Calculated properties

[r2SCAN+rVV10] non-crystalline Si-Mg-Al-O (cation ratio Si:Mg:Al = 52:37:11) (remark: a learned potential made the glass; this method failed its lab check; its conductivities tend to be low): harmonic (Allen-Feldman) thermal conductivity at 600 K = 1.26 W/mK
[r2SCAN+rVV10] non-crystalline germanium-antimony-tellurium (5 at.% Ge, 33 at.% Sb and 62 at.% Te) (remark: a learned potential made the glass; this method failed its lab check; its conductivities tend to be low): harmonic (Allen-Feldman) thermal conductivity at 600 K = 0.161 W/mK
[r2SCAN+rVV10] non-crystalline germanium-phosphorus-tellurium-selenium (20 at.% Ge, 10 at.% P, 18 at.% Te and 52 at.% Se) (remark: a learned potential made the glass; this method failed its lab check; its conductivities tend to be low): harmonic (Allen-Feldman) thermal conductivity at 100 K = 0.118 W/mK, harmonic (Allen-Feldman) thermal conductivity at 150 K = 0.125 W/mK, harmonic (Allen-Feldman) thermal conductivity at 200 K = 0.128 W/mK, harmonic (Allen-Feldman) thermal conductivity at 250 K = 0.129 W/mK, harmonic (Allen-Feldman) thermal conductivity at 400 K = 0.131 W/mK, harmonic (Allen-Feldman) thermal conductivity at 500 K = 0.131 W/mK
[r2SCAN+rVV10] non-crystalline Zr-Ta-Lu-O (cation ratio Zr:Ta:Lu = 53:40:7) (remark: a learned potential made the glass; this method failed its lab check; its conductivities tend to be low): harmonic (Allen-Feldman) thermal conductivity at 100 K = 0.409 W/mK, harmonic (Allen-Feldman) thermal conductivity at 150 K = 0.569 W/mK, harmonic (Allen-Feldman) thermal conductivity at 200 K = 0.686 W/mK, harmonic (Allen-Feldman) thermal conductivity at 250 K = 0.772 W/mK, harmonic (Allen-Feldman) thermal conductivity at 400 K = 0.912 W/mK, harmonic (Allen-Feldman) thermal conductivity at 500 K = 0.956 W/mK